Simulation summary

According to PBE+D3(BJ), a V(W)^× center in ordered W0.5Mo0.5S2 in P-3m1, No. 164 (calculated in a cell of 48 atoms) has a mean outward shift of the defect site's first shell of neighbours of -0.002 Å and a largest shift of a host atom of 0.077 Å.
According to DFT (PBE), a V(Ga)^× center (site 2 of 2) in Al2GaN3 in Cm, No. 8 (calculated in a cell of 24 atoms) has a mean outward shift of the defect site's first shell of neighbours of 0.161 Å and a largest shift of a host atom of 0.194 Å.
According to DFT (r2SCAN), a neutral Zn vacancy in MgZnSe2 in R-3m (28-atom cell) has a mean outward shift of the defect site's first shell of neighbours of 0.110 Å and a largest shift of a host atom of 0.112 Å.
According to DFT (PBEsol), a V(Te)^× center in GaSc6Te2 in P-62m, No. 189 (calculated in a cell of 27 atoms) has a mean outward shift of the defect site's first shell of neighbours of -0.019 Å and a largest shift of a host atom of 0.195 Å.
At the DFT (r2SCAN) level, an In(Sc)^× center (site 3 of 3) in InSc5N6 in P-3m1, No. 164 (calculated in a cell of 36 atoms) shows a mean outward shift of the defect site's first shell of neighbours of 0.063 Å and a largest shift of a host atom of 0.063 Å.
At the DFT (PBEsol) level, a V(Nb)^× center (next to 2 C and 4 N) in Nb3Ta2CN4 in Cm, No. 8 (calculated in a cell of 30 atoms) shows a mean outward shift of the defect site's first shell of neighbours of 0.136 Å and a largest shift of a host atom of 0.162 Å.
According to DFT (PBEsol), a S(Se)^× center in ordered CdS0.5Se0.5 in P-4m2, No. 115 (32-atom simulation cell, +3% equibiaxial strain parallel to (001)) has a mean outward shift of the defect site's first shell of neighbours of -0.086 Å and a largest shift of a host atom of 0.086 Å.
At the DFT (PBEsol) level, an Al(V)^× center in AlV in P-6m2, No. 187 (calculated in a cell of 36 atoms) shows a mean outward shift of the defect site's first shell of neighbours of 0.015 Å and a largest shift of a host atom of 0.057 Å.
According to DFT (r2SCAN), a V(N)^× center (site 1 of 4) in Hf8N5 in P-4m2, No. 115 (calculated in a cell of 26 atoms) has a mean outward shift of the defect site's first shell of neighbours of 0.034 Å and a largest shift of a host atom of 0.071 Å.
According to DFT (r2SCAN), a V(Ga)^× center in GaScMgO4 in Imma, No. 74 (calculated in a cell of 28 atoms) has a mean outward shift of the defect site's first shell of neighbours of 0.279 Å and a largest shift of a host atom of 0.316 Å.
According to DFT (PBEsol), a neutral O vacancy (5-fold site) in Li2CdSiO4 in C2/m (under -2.4% of biaxial strain in the (001) plane (on the ordered crystal's own axes), 24-atom cell) has a mean outward shift of the defect site's first shell of neighbours of 0.083 Å and a largest shift of a host atom of 0.795 Å.
At the DFT (PBE) level, a neutral Se vacancy in Cd3SeTe2 in P3m1 (24-atom cell) shows a mean outward shift of the defect site's first shell of neighbours of -0.031 Å and a largest shift of a host atom of 0.804 Å.
At the DFT (PBE) level, an In(Ga)^× center (4-fold site) in ordered In0.5GaAl0.5O3 in Cm, No. 8 (calculated in a cell of 30 atoms) shows a mean outward shift of the defect site's first shell of neighbours of 0.161 Å and a largest shift of a host atom of 0.198 Å.
According to DFT (PBE), a V(As)^× center (site 2 of 5) in ordered Ga0.2Al0.8As in Cm, No. 8 (calculated in a cell of 30 atoms) has a mean outward shift of the defect site's first shell of neighbours of -0.253 Å and a largest shift of a host atom of 0.353 Å.
According to DFT (r2SCAN), a V(Fe)^× center (site 3 of 3) in RuFe7 in P-6m2, No. 187 (calculated in a cell of 24 atoms) (remark: doubtful) has a mean outward shift of the defect site's first shell of neighbours of -0.068 Å and a largest shift of a host atom of 0.209 Å.
According to PBE+D3(BJ), a neutral Se vacancy (site 1 of 2) in gamma-GaSe in R3m (under -1.5% of biaxial strain in the (0001) plane, 28-atom cell) has a mean outward shift of the defect site's first shell of neighbours of -0.332 Å and a largest shift of a host atom of 0.393 Å.
At the DFT (PBE) level, a V(Si)^× center (next to 4 Ge, 1 Si and 5 W) in WGeSi in Pm, No. 6 (calculated in a cell of 24 atoms) shows a mean outward shift of the defect site's first shell of neighbours of -0.026 Å and a largest shift of a host atom of 0.200 Å.
At the PBE+D3(BJ) level, a V(Mo)^× center in MoTaS3Se in P3m1, No. 156 (calculated in a cell of 24 atoms) shows a mean outward shift of the defect site's first shell of neighbours of -0.007 Å and a largest shift of a host atom of 0.112 Å.
According to DFT (PBEsol), a V(S)^× center in ordered PbS0.5Se0.5 in R-3m, No. 166 (calculated in a cell of 28 atoms) has a mean outward shift of the defect site's first shell of neighbours of -0.044 Å and a largest shift of a host atom of 0.088 Å.
At the DFT (r2SCAN) level, a neutral Ta-on-Nb antisite in TaNb2CN2 in Immm (30-atom cell) (remark: doubtful: the cells may differ in a second way, such as a distortion that only some of them made, so their differences needn't come from the stated change) shows a mean outward shift of the defect site's first shell of neighbours of -0.035 Å and a largest shift of a host atom of 0.169 Å.
At the DFT (PBEsol) level, a V(Ga)^× center (site 5 of 6) in Ga6PAs2Sb3 in Pm, No. 6 (calculated in a cell of 24 atoms) shows a mean outward shift of the defect site's first shell of neighbours of -0.352 Å and a largest shift of a host atom of 0.401 Å.
At the DFT (PBEsol) level, a V(P)^× center (next to 1 Al, 2 Ga and 1 In) in AlGaInP3 in Cm, No. 8 (biaxial ε_∥ = +1.6%, (100) plane in the ordered lattice's basis, cell size 36 atoms) shows a mean outward shift of the defect site's first shell of neighbours of -0.139 Å and a largest shift of a host atom of 0.687 Å.
At the DFT (PBEsol) level, a V(As)^× center (site 2 of 5) in ordered In0.8Ga0.2As in Cm, No. 8 (calculated in a cell of 30 atoms) shows a mean outward shift of the defect site's first shell of neighbours of -0.345 Å and a largest shift of a host atom of 0.413 Å.
At the DFT (PBEsol) level, a V(Mg)^× center (site 1 of 2) in Zn2MgO3 in R3, No. 146 (calculated in a cell of 24 atoms) shows a mean outward shift of the defect site's first shell of neighbours of 0.201 Å and a largest shift of a host atom of 0.220 Å.